compound	symmetry	case	theory	result
Ga8P4As3Sb	P3m1	-	DFT (PBEsol)	lowest optical phonon at the zone centre (negative if imaginary) 28.02 cm⁻¹
In4AlSb5	I-4	-	PET-OMat-S (machine-learned potential)	lowest optical phonon at the zone centre (negative if imaginary) 45.99 cm⁻¹; mean lattice thermal conductivity at 300 K 8.217 W/(m K); lattice thermal conductivity across the c axis at 300 K 8.483 W/(m K); lattice thermal conductivity along the c axis at 300 K 7.684 W/(m K); mean lattice thermal conductivity at 300 K with a single isotope of each element 8.246 W/(m K)
CuSc2O	R3m	-1.5% biaxial strain in the (0001) plane	HSE06 hybrid DFT	lowest optical phonon at the zone centre (negative if imaginary) 143.5 cm⁻¹
BaCF	C2/m	under biaxial strain of +2.4% in the (001) plane, other dimensions fixed	r2SCAN meta-GGA	lowest optical phonon at the zone centre (negative if imaginary) 54.83 cm⁻¹; mean electronic relative permittivity 2.731; long-wavelength refractive index (mean over directions) 1.653